DFT results

AlCl3 on hydroxylated α-quartz SiO2(0001) with 9.7 geminal (Q2) silanols per nm² (coverage 0.70 × 10¹⁴ cm⁻², molecular state) was studied in RPA+rSE@PBEsol//r2SCAN+rVV10 (remark: not checked against measurements; counts from the monomer, though the vapour can be largely dimers), where its adsorption energy (negative if bound) equals -1.53 eV.